Mg3IrAu2 [P4/mmm] / GGA-PBEsol / average DOS within approximately ±0.2 eV of the Fermi level 0.283 states/eV per atom
Ti3Te [Pm-3n, cubic] / OFR2 / average DOS within approximately ±0.2 eV of the Fermi level 1.484 states/eV per atom
Cu2GeS2Se [Imm2, orthorhombic] / WC / average DOS within approximately ±0.2 eV of the Fermi level 0.063 states/eV per atom
Ta4SiCN2 [Pmm2, orthorhombic] / HSE / average DOS within approximately ±0.2 eV of the Fermi level 0.235 states/eV per atom
WBaF6 [Fm-3m, cubic] / r2SCAN+rVV10 (remark: doubtful: the average over energy may be far from the value at the Fermi level itself, and can even change the other way) / average DOS within approximately ±0.2 eV of the Fermi level 1.958 states/eV per atom
HfCo2Si2 [I4/mmm, tetragonal], -0.75% isotropic strain within the (100) plane / r2SCAN+rVV10 / average DOS within approximately ±0.2 eV of the Fermi level 0.426 states/eV per atom / ΔE vs. the undeformed cell 1.836 meV/atom / average in-plane normal stress (+ tensile, − compressive) -3.013 GPa
PdPtZrY [F-43m, cubic] / vdW-DF2 / average DOS within approximately ±0.2 eV of the Fermi level 0.925 states/eV per atom / average electron speed at the Fermi level 3.829 10⁵ m/s
Al5Cu [C2/m, monoclinic] / WC / average DOS within approximately ±0.2 eV of the Fermi level 0.372 states/eV per atom
NiAl3 [Cmcm] / r2SCAN+SOC / average DOS within approximately ±0.2 eV of the Fermi level 0.274 states/eV per atom
Ru2TiSb [P4/mmm, tetragonal] / MS2 / average DOS within approximately ±0.2 eV of the Fermi level 0.646 states/eV per atom / average electron speed at the Fermi level 3.129 10⁵ m/s
MgRh5 [R32], at 12 GPa / SCAN+rVV10 / average DOS within approximately ±0.2 eV of the Fermi level 1.237 states/eV per atom
NbTiSr2O6 [I4/m, tetragonal], +3% [110] uniaxial strain, lateral dimensions fixed / vdW-DF2 / average DOS within approximately ±0.2 eV of the Fermi level 0.237 states/eV per atom
Ru2TaSi [P4/mmm, tetragonal], using the WRu2Si cell parameters / rev-vdW-DF2 / average DOS within approximately ±0.2 eV of the Fermi level 0.718 states/eV per atom / average electron speed at the Fermi level 4.873 10⁵ m/s
Cs3O4F [I4/mmm, tetragonal], using the Rb3O4F cell parameters / HSEsol / average DOS within approximately ±0.2 eV of the Fermi level 0.670 states/eV per atom
CoTe2 [Pnnm, orthorhombic] / DFT-LDA / average DOS within approximately ±0.2 eV of the Fermi level 0.871 states/eV per atom
RhKF6 [R-3, rhombohedral] / r2SCAN+D3(BJ)-ATM / average DOS within approximately ±0.2 eV of the Fermi level 0.704 states/eV per atom / spin polarization around the Fermi energy -100 % / maximum spin magnetic moment on a single atom 1.105 Bohr magnetons
YIn3 [P63/mmc] / GGA-PBEsol (remark: doubtful) / average DOS within approximately ±0.2 eV of the Fermi level 0.423 states/eV per atom
Si4C3Ge [P-43m, cubic], at 6 GPa / r²SCAN / average DOS within approximately ±0.2 eV of the Fermi level 0.123 states/eV per atom
ScCd2Ge [P4/mmm, tetragonal], using the Mg2ScGe cell parameters / r²SCAN / average DOS within approximately ±0.2 eV of the Fermi level 0.322 states/eV per atom / direction-averaged ω_p 5.641 eV / intraband plasma frequency ω_p (E ∥ ab) 5.855 eV / free-carrier plasma energy in the c direction 5.185 eV / ⟨ρλ⟩ (orientational average) 14.05 10⁻¹⁶ Ω m² / resistivity–mean free path product in the basal plane 13.22 10⁻¹⁶ Ω m²
ZrHfSe2Te2 [P-3m1, trigonal] / HSE12 / average DOS within approximately ±0.2 eV of the Fermi level 0.137 states/eV per atom
SrLaAg2Ge2 [P-3m1] / HSE / average DOS within approximately ±0.2 eV of the Fermi level 0.487 states/eV per atom
AuCuTe2 [P3m1, trigonal] / OFR2 / average DOS within approximately ±0.2 eV of the Fermi level 0.678 states/eV per atom / average electron speed at the Fermi level 5.479 10⁵ m/s
MgCdCu2O4 [R3m] / r2SCAN+rVV10 / average DOS within approximately ±0.2 eV of the Fermi level 0.359 states/eV per atom / spin polarization around the Fermi energy -77.99 % / maximum spin magnetic moment on a single atom 0.650 Bohr magnetons
AlGa2Ni2 [P-3m1, trigonal], -1% isotropic strain within the (0001) plane / TPSS / average DOS within approximately ±0.2 eV of the Fermi level 0.268 states/eV per atom